Relaxed structures from a DFT study of an O vacancy near the interface of orthorhombic Hf0.5Zr0.5O2(100) on amorphous Al2O3

They can include metastable forms and reference structures, such as a clean host or a free molecule. Learned potentials proposed many of the starting structures, and made any amorphous part.

A periodic cell (Al54Hf25O180Zr25, charge +2), relaxed in HSE06:
284
Lattice="11.3069 0 0 0.0483 11.343 0 0 0 24.4208" pbc="T T T"
O 7.129 3.961 0.036
O 6.232 1.591 0.097
O 3.632 8.178 0.122
O 7.515 8.716 0.131
O 4.498 10.786 0.096
O 1.399 3.4 0.171
O 4.723 4.503 0.248
O 8.64 6.125 0.177
O 10.084 10.084 0.385
O 9.02 2.197 0.499
O 11.153 6.47 0.525
O 1.827 10.991 0.52
Zr 6.444 11.087 0.912
Zr 1.938 1.64 1.116
Zr 8.888 4.257 1.13
Zr 4.161 6.388 1.053
Zr 11.122 8.329 1.213
Hf 1.094 5.075 1.404
Hf 9.894 0.628 1.532
Hf 5.562 3.036 1.456
Hf 7.564 7.229 1.505
Hf 3.266 9.738 1.458
O 3.8 1.834 1.818
O 8.177 10.981 1.973
O 10.667 4.069 2.078
O 1.553 8.619 2.078
O 5.923 6.255 2.291
O 9.473 7.937 2.425
O 0.438 1.159 2.479
O 7.326 3.429 2.549
O 2.811 5.661 2.522
O 5.109 10.221 2.466
O 6.075 1.231 2.712
O 1.656 3.415 2.788
O 8.381 5.685 2.802
O 3.87 8.018 2.763
O 10.588 10.299 2.866
O 0.403 6.428 3.111
O 7.132 8.575 3.116
O 2.671 10.967 3.117
O 9.429 1.793 3.204
O 4.909 3.981 3.21
Zr 4.368 0.646 3.704
Zr 11.179 2.901 3.746
Zr 8.825 9.672 3.689
Zr 2.126 7.44 3.781
Zr 6.617 5.139 3.852
Hf 7.591 1.852 4.043
Hf 3.101 4.104 4.098
Hf 9.903 6.402 4.057
Hf 5.357 8.665 4.084
Hf 0.827 10.912 4.082
O 7.777 11.137 4.645
O 3.247 2.054 4.651
O 10.061 4.369 4.659
O 0.999 8.885 4.673
O 5.564 6.648 4.818
O 0.201 1.301 5.114
O 2.471 5.845 5.131
O 9.252 8.122 5.097
O 4.732 10.402 5.121
O 6.986 3.535 5.163
O 5.846 1.305 5.376
O 1.353 3.572 5.409
O 8.109 5.845 5.395
O 3.602 8.132 5.406
O 10.42 10.387 5.445
O 8.906 2.048 5.811
O 4.422 4.345 5.841
O 11.168 6.594 5.816
O 6.677 8.896 5.816
O 2.14 11.121 5.827
Zr 8.84 4.087 6.339
Zr 1.973 1.814 6.389
Zr 4.266 6.387 6.414
Zr 11.044 8.645 6.392
Zr 6.578 10.922 6.366
Hf 10.029 0.634 6.712
Hf 5.516 2.872 6.698
Hf 1.001 5.164 6.713
Hf 7.784 7.444 6.718
Hf 3.275 9.729 6.716
O 3.805 1.791 7.327
O 10.634 3.999 7.316
O 1.583 8.609 7.316
O 8.361 10.884 7.343
O 6.063 6.381 7.535
O 0.491 1.135 7.724
O 7.314 3.42 7.706
O 2.764 5.692 7.702
O 9.538 7.963 7.762
O 5.083 10.262 7.8
O 8.544 5.638 7.932
O 3.966 7.975 8.039
O 10.703 10.195 8.035
O 6.167 1.195 8.05
O 1.652 3.411 8.064
O 7.202 8.595 8.442
O 9.452 1.789 8.49
O 4.962 4.052 8.493
O 0.427 6.318 8.47
O 2.736 10.849 8.494
Zr 6.816 4.982 8.889
Zr 4.405 0.668 9.047
Zr 11.155 2.873 9.045
Zr 2.173 7.395 8.998
Zr 8.908 9.711 9.068
Hf 5.398 8.831 9.314
Hf 0.877 10.81 9.303
Hf 7.677 1.756 9.437
Hf 3.146 4.012 9.356
Hf 9.931 6.386 9.354
O 3.244 2.018 9.992
O 1.053 8.807 9.979
O 7.732 11.126 9.998
O 10.105 4.379 10.057
O 2.607 5.766 10.22
O 0.259 1.197 10.271
O 7.106 3.521 10.299
O 9.317 8.1 10.408
O 7.986 5.884 10.456
O 4.74 10.401 10.474
O 3.811 7.964 10.621
O 10.351 10.419 10.631
O 1.327 3.517 10.737
O 5.774 1.343 10.752
O 6.751 8.883 10.948
O 8.924 1.984 11.186
O 4.464 4.261 11.217
O 11.119 6.594 11.185
O 2.157 10.935 11.199
Zr 1.87 1.558 11.546
Zr 8.583 4.139 11.648
Zr 11.066 8.738 11.666
Zr 6.509 10.838 11.732
Zr 3.968 6.192 11.782
Hf 7.846 7.414 11.913
Hf 0.653 4.979 11.951
Hf 3.373 9.484 12.087
Hf 10.001 0.58 12.219
O 5.851 6.804 12.177
Hf 5.299 2.686 12.27
O 10.351 4.066 12.738
O 2.223 5.897 12.743
O 8.431 10.655 12.713
O 3.388 1.983 12.798
O 1.527 8.501 12.767
O 0.377 1.63 12.93
O 7.102 3.312 12.96
O 8.248 5.693 13.038
O 9.659 8.068 13.119
O 5.18 9.7 13.085
O 11.143 10.323 13.105
O 6.044 0.855 13.244
O 3.784 7.604 13.443
Al 5.597 7.789 13.83
O 7.345 8.242 13.753
O 1.304 3.861 13.915
O 2.891 10.384 13.883
O 9.426 1.883 13.955
Al 10.942 2.921 14.011
O 4.356 3.838 14.114
Al 2.049 7.128 14.085
Al 8.634 9.477 14.085
Al 2.844 2.919 14.214
Al 1.209 9.91 14.21
Al 7.931 2.694 14.378
O 0.268 6.353 14.489
Al 7.663 5.722 14.72
O 5.905 6.075 14.715
Al 10.154 7.362 14.749
Al 6.37 0.321 14.885
Al 4.178 9.921 15.052
Al 4.446 5.197 15.205
O 2.713 5.801 15.344
O 1.556 8.419 15.287
O 7.728 10.514 15.26
O 8.105 4.128 15.393
Al 0.923 4.943 15.435
O 10.008 9.06 15.382
O 6.976 1.809 15.502
O 5.256 8.511 15.451
O 2.273 2.125 15.569
O 10.785 3.829 15.627
O 0.765 10.977 15.629
O 8.873 6.612 15.699
O 5.017 11.309 15.811
Al 1.607 0.914 16.536
O 3.201 9.921 16.546
Al 10.985 9.976 16.578
Al 9.342 3.956 16.69
O 4.418 4.906 16.947
Al 6.091 8.139 16.982
Al 2.169 8.629 16.966
Al 8.176 10.288 16.961
Al 7.296 1.982 17.207
O 1.143 5.231 17.236
O 9.04 2.306 17.321
O 7.826 8.613 17.317
O 6.619 6.449 17.399
O 9.773 10.891 17.421
Al 2.895 5.656 17.505
Al 4.299 10.996 17.511
O 7.25 0.28 17.737
Al 8.524 6.876 17.671
O 0.413 1.353 17.779
O 3.07 7.378 17.765
O 0.677 9.173 17.801
O 2.758 0.645 17.86
O 6.41 3.227 17.889
Al 5.91 4.863 17.914
O 5.321 9.414 17.908
O 8.96 5.082 17.984
Al 10.052 1.155 18.281
O 10.299 7.156 18.254
Al 0.188 5.865 18.601
O 5.028 0.272 19.023
Al 1.607 1.092 19.187
O 3.088 5.352 19.312
Al 11.321 8.345 19.302
Al 6.871 0.109 19.458
O 1.194 7.016 19.478
Al 4.989 9.234 19.603
O 1.657 2.854 19.746
O 5.829 4.947 19.677
O 7.954 6.809 19.722
O 10.183 2.144 19.799
O 10.826 4.753 19.783
Al 3.04 7.257 19.765
O 3.207 9.212 19.833
O 8.798 0.203 19.943
O 4.974 7.493 19.867
Al 9.017 5.149 19.961
O 0.507 11.186 19.988
O 9.807 8.909 20.142
Al 3.039 3.882 20.248
O 4.432 2.828 20.326
O 8.088 3.716 20.318
Al 4.407 1.075 20.45
O 6.805 1.63 20.356
Al 0.072 3.225 20.421
Al 6.279 6.465 20.352
O 6.423 10.014 20.352
O 2.729 0.552 20.522
Al 6.249 3.38 20.465
Al 8.586 2.001 20.634
Al 2.041 10.241 20.749
Al 10.236 10.594 20.662
O 0.804 8.947 20.972
Al 8.886 7.702 21.141
O 9.301 6.006 21.571
O 3.021 7.184 21.808
O 2.507 4.298 21.941
O 4.989 0.295 21.961
O 0.21 2.773 22.129
O 6.39 6.268 22.093
O 7.736 8.711 22.056
Al 6.309 10.296 22.102
O 6.204 3.528 22.282
O 8.725 2.072 22.407
Al 0.266 8.114 22.407
O 2.776 10.097 22.422
O 10.265 10.57 22.414
O 0.462 6.357 22.452
Al 2.124 5.906 22.645
O 5.289 8.897 22.567
Al 3.585 8.555 22.807
Al 1.787 2.982 22.917
O 9.865 7.991 22.913
Al 3.635 0.137 23.109
Al 6.583 7.789 23.126
Al 10.056 6.014 23.287
O 2.735 1.606 23.401
Al 7.267 2.505 23.364
Al 10.184 2.478 23.416
Al 6.061 4.987 23.407
Al 8.847 9.585 23.404
O 7.421 10.873 23.382
O 10.041 4.239 23.777
O 0.813 8.946 23.829
Al 0.241 10.682 23.808
O 11.153 1.094 24.219
O 2.441 5.835 24.373
O 5.955 6.685 24.366

A periodic cell (Al54Hf25O180Zr25, charge +1, net moment 1 μB), relaxed in HSE06:
284
Lattice="11.3069 0 0 0.0483 11.343 0 0 0 24.4208" pbc="T T T"
O 7.121 3.961 0.043
O 6.217 1.595 0.096
O 3.624 8.176 0.121
O 7.53 8.69 0.115
O 4.49 10.782 0.096
O 1.39 3.395 0.169
O 4.713 4.497 0.24
O 8.635 6.112 0.173
O 10.081 10.076 0.39
O 9.003 2.19 0.5
O 11.145 6.463 0.521
O 1.817 10.989 0.522
Zr 6.427 11.102 0.93
Zr 1.924 1.639 1.125
Zr 8.879 4.251 1.14
Zr 4.154 6.385 1.054
Zr 11.113 8.319 1.222
Hf 1.086 5.069 1.411
Hf 9.883 0.621 1.543
Hf 5.551 3.04 1.461
Hf 7.562 7.219 1.504
Hf 3.257 9.735 1.461
O 3.788 1.831 1.811
O 8.166 10.969 1.968
O 10.657 4.062 2.082
O 1.546 8.614 2.077
O 5.928 6.216 2.26
O 9.462 7.931 2.422
O 0.427 1.152 2.486
O 2.804 5.654 2.523
O 5.098 10.221 2.467
O 7.316 3.422 2.556
O 6.065 1.227 2.71
O 1.639 3.411 2.789
O 8.375 5.677 2.8
O 3.864 8.012 2.75
O 10.571 10.297 2.873
O 0.393 6.423 3.103
O 7.116 8.561 3.108
O 2.661 10.958 3.119
O 9.414 1.785 3.21
O 4.895 3.967 3.213
Zr 4.358 0.642 3.716
Zr 8.809 9.663 3.698
Zr 11.163 2.898 3.765
Zr 2.12 7.435 3.785
Zr 6.605 5.136 3.857
Hf 7.576 1.85 4.062
Hf 3.088 4.095 4.107
Hf 9.896 6.384 4.068
Hf 5.344 8.659 4.087
Hf 0.817 10.905 4.094
O 3.218 2.039 4.641
O 7.757 11.129 4.639
O 10.039 4.354 4.669
O 0.982 8.875 4.664
O 5.506 6.633 4.754
O 0.18 1.293 5.123
O 2.445 5.837 5.128
O 9.242 8.113 5.091
O 4.717 10.4 5.123
O 6.966 3.539 5.176
O 5.832 1.306 5.377
O 1.339 3.56 5.411
O 8.107 5.84 5.39
O 3.586 8.13 5.398
O 10.408 10.379 5.448
O 8.876 2.042 5.823
O 4.387 4.324 5.84
O 11.155 6.587 5.812
O 6.659 8.882 5.807
O 2.124 11.107 5.832
Zr 1.968 1.801 6.399
Zr 8.792 4.088 6.382
Zr 4.25 6.375 6.41
Zr 11.034 8.639 6.399
Zr 6.548 10.915 6.377
Hf 10.008 0.626 6.72
Hf 5.511 2.881 6.727
Hf 0.985 5.155 6.72
Hf 7.782 7.437 6.714
Hf 3.274 9.714 6.733
O 3.799 1.756 7.316
O 10.609 4.001 7.315
O 1.567 8.604 7.312
O 8.34 10.854 7.328
O 6.079 6.323 7.372
O 0.478 1.127 7.73
O 7.28 3.437 7.742
O 2.751 5.681 7.71
O 9.54 7.962 7.76
O 5.079 10.222 7.808
O 6.16 1.177 8.044
O 8.497 5.662 7.966
O 3.945 7.953 8.029
O 10.678 10.202 8.038
O 1.636 3.404 8.062
O 9.432 1.789 8.483
O 4.936 4.026 8.491
O 0.411 6.315 8.457
O 7.197 8.544 8.454
O 2.723 10.833 8.497
Zr 4.402 0.629 9.048
Zr 11.138 2.871 9.048
Zr 6.724 5.096 8.96
Zr 2.156 7.389 9.003
Zr 8.88 9.716 9.076
Hf 0.858 10.813 9.302
Hf 7.645 1.818 9.426
Hf 3.131 4.019 9.364
Hf 9.915 6.394 9.35
Hf 5.4 8.718 9.362
O 3.23 1.997 9.966
O 10.101 4.381 10.027
O 1.008 8.81 9.954
O 7.736 11.162 9.987
O 2.507 5.751 10.244
O 0.233 1.194 10.287
O 7.076 3.57 10.319
O 9.316 8.113 10.41
O 8.032 5.891 10.498
O 4.749 10.373 10.496
O 3.691 8.012 10.638
O 10.338 10.427 10.632
O 5.766 1.355 10.736
O 1.322 3.494 10.727
O 6.779 8.909 10.977
O 8.916 2.014 11.172
O 4.412 4.246 11.227
O 11.123 6.609 11.181
O 2.143 10.933 11.194
Zr 1.878 1.56 11.535
Zr 8.61 4.155 11.647
Zr 4.028 6.233 11.711
Zr 11.07 8.751 11.658
Zr 6.521 10.861 11.714
Hf 0.734 5.022 11.912
Hf 7.862 7.422 11.926
Hf 3.39 9.515 12.102
Hf 10.012 0.603 12.192
O 5.874 6.838 12.234
Hf 5.312 2.711 12.254
O 10.41 4.106 12.693
O 2.293 5.914 12.742
O 8.441 10.678 12.712
O 3.401 1.982 12.783
O 1.522 8.523 12.776
O 0.386 1.643 12.927
O 7.105 3.348 12.959
O 8.28 5.707 13.059
O 9.672 8.083 13.122
O 5.196 9.747 13.137
O 11.138 10.344 13.106
O 6.074 0.886 13.23
O 3.803 7.657 13.431
Al 5.615 7.802 13.85
O 7.369 8.25 13.783
O 9.431 1.937 13.926
O 1.339 3.872 13.915
O 2.885 10.416 13.891
Al 10.957 2.96 13.974
O 4.387 3.819 14.13
Al 2.083 7.15 14.068
Al 8.656 9.495 14.079
Al 2.867 2.913 14.204
Al 1.209 9.916 14.202
Al 7.929 2.716 14.367
O 0.294 6.371 14.478
Al 7.675 5.741 14.725
O 5.918 6.083 14.737
Al 10.171 7.366 14.742
Al 6.391 0.327 14.864
Al 4.204 9.934 15.026
Al 4.463 5.191 15.2
O 2.739 5.815 15.349
O 1.573 8.428 15.288
O 7.758 10.532 15.264
O 8.099 4.142 15.397
Al 0.947 4.96 15.418
O 10.025 9.062 15.391
O 6.996 1.81 15.498
O 5.271 8.517 15.467
O 2.316 2.113 15.564
O 10.795 3.858 15.603
O 0.775 10.977 15.634
O 8.9 6.612 15.711
O 5.048 11.313 15.809
Al 1.642 0.906 16.522
O 3.228 9.926 16.534
Al 11.005 9.972 16.583
Al 9.355 3.982 16.666
O 4.436 4.908 16.947
Al 6.111 8.146 16.986
Al 2.193 8.636 16.957
Al 8.2 10.299 16.962
Al 7.317 1.988 17.198
O 1.156 5.233 17.228
O 9.065 2.324 17.288
O 7.846 8.624 17.323
O 6.638 6.458 17.407
O 9.8 10.903 17.434
Al 2.91 5.66 17.492
Al 4.325 10.995 17.502
Al 8.543 6.88 17.672
O 7.286 0.292 17.752
O 0.452 1.374 17.763
O 3.078 7.38 17.772
O 0.699 9.169 17.806
O 2.776 0.632 17.859
O 6.432 3.23 17.885
Al 5.929 4.865 17.909
O 5.337 9.414 17.918
O 8.972 5.082 17.983
Al 10.092 1.192 18.223
O 10.316 7.152 18.258
Al 0.201 5.856 18.599
O 5.047 0.286 19.011
Al 1.628 1.082 19.183
O 3.095 5.345 19.306
Al 11.338 8.34 19.307
Al 6.882 0.104 19.469
O 1.203 7.003 19.486
Al 4.991 9.223 19.607
O 5.847 4.945 19.673
O 7.968 6.808 19.722
O 10.176 2.111 19.779
O 1.659 2.841 19.751
O 10.834 4.732 19.773
Al 3.046 7.248 19.765
O 3.212 9.203 19.837
O 4.98 7.483 19.869
O 8.76 0.173 20.018
Al 9.026 5.14 19.958
O 0.517 11.183 19.988
O 9.822 8.903 20.142
Al 3.037 3.878 20.248
O 4.434 2.832 20.328
O 8.103 3.702 20.317
Al 6.293 6.463 20.35
Al 4.428 1.077 20.447
O 6.793 1.632 20.36
Al 0.066 3.2 20.412
O 6.407 10.013 20.358
O 2.748 0.543 20.516
Al 6.257 3.382 20.469
Al 8.581 1.976 20.639
Al 10.236 10.592 20.666
Al 2.048 10.237 20.751
O 0.816 8.94 20.975
Al 8.897 7.698 21.145
O 9.312 5.997 21.567
O 3.029 7.174 21.811
O 2.499 4.292 21.94
O 4.993 0.297 21.967
O 7.74 8.712 22.046
O 0.2 2.759 22.123
O 6.407 6.264 22.088
Al 6.312 10.295 22.109
O 6.21 3.53 22.284
O 8.721 2.068 22.411
Al 0.267 8.113 22.411
O 2.78 10.093 22.422
O 10.279 10.562 22.419
O 0.464 6.355 22.451
Al 2.124 5.901 22.649
O 5.293 8.892 22.568
Al 3.59 8.551 22.809
Al 1.777 2.976 22.916
O 9.864 7.984 22.906
Al 3.635 0.137 23.108
Al 6.59 7.785 23.121
Al 10.058 6.004 23.29
O 2.724 1.6 23.396
Al 7.268 2.505 23.375
Al 10.177 2.47 23.423
Al 6.058 4.988 23.41
Al 8.845 9.58 23.408
O 7.418 10.866 23.395
O 10.039 4.229 23.78
O 0.81 8.939 23.835
Al 0.239 10.676 23.819
O 11.143 1.091 24.228
O 2.433 5.83 24.376
O 5.938 6.684 24.351

A periodic cell (Al54Hf25O180Zr25), relaxed in HSE06:
284
Lattice="11.3069 0 0 0.0483 11.343 0 0 0 24.4208" pbc="T T T"
O 6.21 1.599 0.097
O 7.117 3.965 0.052
O 3.621 8.175 0.12
O 7.541 8.673 0.105
O 4.484 10.781 0.093
O 1.385 3.394 0.168
O 4.707 4.496 0.236
O 8.635 6.105 0.175
O 10.079 10.071 0.391
O 8.984 2.187 0.492
O 11.142 6.459 0.517
O 1.811 10.99 0.519
Zr 6.415 11.113 0.943
Zr 1.916 1.64 1.131
Zr 8.873 4.249 1.149
Zr 4.151 6.386 1.058
Zr 11.108 8.312 1.229
Hf 1.082 5.067 1.419
Hf 9.874 0.619 1.55
Hf 5.543 3.044 1.467
Hf 7.561 7.216 1.507
Hf 3.251 9.736 1.462
O 3.781 1.834 1.804
O 8.159 10.966 1.96
O 10.652 4.058 2.08
O 1.541 8.614 2.076
O 5.927 6.205 2.25
O 9.455 7.929 2.42
O 0.421 1.151 2.488
O 2.8 5.654 2.525
O 5.091 10.223 2.461
O 7.31 3.421 2.561
O 6.057 1.227 2.709
O 3.859 8.011 2.744
O 1.63 3.413 2.791
O 8.369 5.676 2.802
O 10.558 10.301 2.877
O 0.386 6.424 3.097
O 7.108 8.559 3.101
O 2.653 10.96 3.114
O 9.403 1.786 3.207
O 4.886 3.965 3.215
Zr 4.352 0.641 3.725
Zr 8.802 9.66 3.709
Zr 11.153 2.899 3.779
Zr 2.117 7.436 3.79
Zr 6.597 5.135 3.865
Hf 7.568 1.849 4.076
Hf 3.08 4.094 4.118
Hf 9.892 6.375 4.078
Hf 5.338 8.654 4.09
Hf 0.81 10.904 4.102
O 3.205 2.036 4.633
O 7.746 11.127 4.631
O 10.026 4.349 4.67
O 5.482 6.627 4.736
O 0.971 8.872 4.659
O 0.165 1.292 5.124
O 2.43 5.837 5.131
O 9.232 8.108 5.087
O 4.707 10.396 5.109
O 6.952 3.541 5.181
O 5.824 1.303 5.376
O 1.33 3.556 5.413
O 8.102 5.835 5.393
O 3.575 8.129 5.39
O 10.4 10.374 5.45
O 8.862 2.039 5.823
O 4.37 4.317 5.843
O 11.147 6.584 5.807
O 6.647 8.874 5.802
O 2.114 11.105 5.829
Zr 1.965 1.796 6.409
Zr 8.76 4.089 6.415
Zr 4.237 6.375 6.418
Zr 11.025 8.635 6.408
Zr 6.523 10.909 6.39
Hf 9.992 0.623 6.727
Hf 5.507 2.88 6.745
Hf 0.972 5.15 6.73
Hf 7.771 7.431 6.722
Hf 3.269 9.708 6.742
O 3.794 1.736 7.305
O 10.592 4.004 7.312
O 6.069 6.306 7.327
O 1.55 8.602 7.311
O 8.325 10.84 7.319
O 0.469 1.124 7.73
O 2.743 5.676 7.72
O 7.272 3.423 7.753
O 9.533 7.961 7.755
O 5.058 10.223 7.782
O 6.153 1.165 8.043
O 8.453 5.679 7.989
O 3.918 7.963 8.014
O 10.658 10.207 8.041
O 1.626 3.406 8.06
O 0.393 6.317 8.446
O 9.422 1.785 8.48
O 4.927 3.997 8.49
O 7.185 8.527 8.461
O 2.705 10.825 8.496
Zr 4.399 0.593 9.048
Zr 6.64 5.166 9.022
Zr 2.152 7.38 9.014
Zr 11.132 2.868 9.053
Zr 8.858 9.719 9.082
Hf 9.899 6.392 9.346
Hf 0.845 10.809 9.304
Hf 7.625 1.854 9.418
Hf 3.128 4.032 9.373
Hf 5.399 8.594 9.41
O 3.222 1.982 9.944
O 0.976 8.807 9.938
O 10.089 4.375 9.999
O 7.738 11.18 9.981
O 0.214 1.188 10.296
O 7.048 3.592 10.338
O 2.406 5.731 10.264
O 9.308 8.117 10.406
O 8.055 5.886 10.528
O 4.752 10.346 10.51
O 10.326 10.428 10.635
O 5.758 1.352 10.723
O 1.316 3.472 10.72
O 3.6 8.043 10.654
O 6.792 8.915 11
O 8.91 2.028 11.164
O 4.377 4.228 11.229
O 11.113 6.617 11.18
O 2.129 10.928 11.19
Zr 1.886 1.561 11.525
Zr 8.633 4.159 11.649
Zr 4.104 6.25 11.639
Zr 11.07 8.754 11.651
Zr 6.525 10.869 11.7
Hf 0.802 5.061 11.877
Hf 7.872 7.419 11.933
Hf 3.405 9.533 12.112
Hf 10.02 0.613 12.177
Hf 5.328 2.72 12.237
O 5.895 6.841 12.287
O 10.453 4.128 12.654
O 2.341 5.938 12.733
O 8.444 10.69 12.712
O 3.413 1.98 12.771
O 1.513 8.541 12.784
O 0.394 1.648 12.924
O 7.106 3.374 12.96
O 8.308 5.711 13.079
O 9.676 8.092 13.123
O 11.128 10.357 13.11
O 6.097 0.909 13.218
O 5.215 9.787 13.174
O 3.815 7.72 13.434
O 7.384 8.25 13.805
O 9.437 1.974 13.905
Al 10.971 2.987 13.941
O 1.366 3.878 13.914
Al 5.625 7.808 13.871
O 2.882 10.441 13.896
Al 2.111 7.17 14.047
O 4.408 3.804 14.139
Al 8.668 9.503 14.072
Al 2.885 2.906 14.195
Al 1.21 9.92 14.191
Al 7.927 2.727 14.36
O 0.31 6.383 14.473
Al 7.683 5.749 14.729
Al 10.179 7.365 14.735
Al 6.403 0.324 14.844
O 5.927 6.087 14.761
Al 4.218 9.94 15.008
Al 4.473 5.184 15.195
O 1.584 8.433 15.287
O 7.776 10.54 15.264
O 8.094 4.147 15.403
Al 0.963 4.973 15.401
O 2.757 5.824 15.354
O 10.033 9.06 15.397
O 7.012 1.804 15.492
O 5.285 8.524 15.483
O 2.345 2.103 15.559
O 10.804 3.878 15.583
O 0.782 10.977 15.636
O 8.917 6.609 15.722
O 5.067 11.315 15.807
Al 1.663 0.9 16.512
O 3.246 9.927 16.527
Al 9.367 3.996 16.649
Al 11.02 9.964 16.582
O 4.448 4.906 16.948
Al 2.208 8.638 16.949
Al 6.127 8.15 16.993
Al 8.218 10.303 16.959
Al 7.333 1.989 17.188
O 1.165 5.233 17.222
O 9.083 2.333 17.268
O 7.862 8.63 17.33
O 6.652 6.462 17.419
O 9.82 10.907 17.438
Al 2.919 5.663 17.477
Al 4.343 10.995 17.493
Al 8.557 6.88 17.667
O 7.313 0.297 17.759
O 0.476 1.384 17.753
O 3.083 7.381 17.776
O 0.714 9.166 17.809
O 2.788 0.624 17.857
O 6.449 3.23 17.879
Al 5.942 4.864 17.906
O 5.349 9.415 17.928
O 8.985 5.081 17.983
Al 10.116 1.208 18.19
O 10.327 7.149 18.261
Al 0.211 5.849 18.596
O 5.061 0.3 19
Al 1.641 1.075 19.177
O 3.1 5.339 19.3
Al 0.042 8.335 19.308
Al 6.887 0.102 19.471
O 1.208 6.995 19.491
Al 4.993 9.212 19.612
O 5.859 4.94 19.672
O 7.978 6.804 19.725
O 10.175 2.093 19.766
O 1.664 2.832 19.753
O 10.842 4.72 19.768
Al 3.05 7.239 19.762
O 3.217 9.195 19.841
O 4.986 7.474 19.87
Al 9.034 5.135 19.956
O 0.525 11.181 19.988
O 8.744 0.156 20.059
O 9.832 8.899 20.143
Al 3.038 3.877 20.248
O 4.438 2.834 20.334
O 8.114 3.695 20.316
Al 6.304 6.458 20.349
Al 4.44 1.077 20.443
O 6.791 1.633 20.361
Al 0.064 3.184 20.406
O 6.397 10.016 20.362
O 2.761 0.536 20.509
Al 6.265 3.381 20.477
Al 8.581 1.963 20.641
Al 10.238 10.59 20.668
Al 2.054 10.234 20.751
O 0.824 8.935 20.976
Al 8.905 7.694 21.147
O 9.321 5.99 21.566
O 3.035 7.169 21.813
O 2.496 4.291 21.939
O 4.995 0.299 21.968
O 7.742 8.71 22.039
O 0.196 2.752 22.119
O 6.415 6.259 22.086
Al 6.313 10.296 22.114
O 6.223 3.529 22.289
O 8.724 2.065 22.41
Al 0.269 8.113 22.414
O 2.784 10.091 22.421
O 10.289 10.557 22.421
O 0.467 6.355 22.451
O 5.296 8.89 22.568
Al 2.125 5.9 22.652
Al 3.593 8.548 22.81
Al 1.772 2.975 22.916
O 9.864 7.981 22.902
Al 3.633 0.138 23.107
Al 6.596 7.782 23.119
Al 10.06 5.999 23.295
O 2.718 1.598 23.389
Al 7.282 2.505 23.393
Al 10.174 2.468 23.425
Al 6.057 4.988 23.415
Al 8.844 9.576 23.412
O 7.417 10.861 23.401
O 10.037 4.224 23.782
O 0.809 8.936 23.839
Al 0.238 10.674 23.827
O 11.134 1.091 24.233
O 5.93 6.685 24.345
O 2.43 5.827 24.379
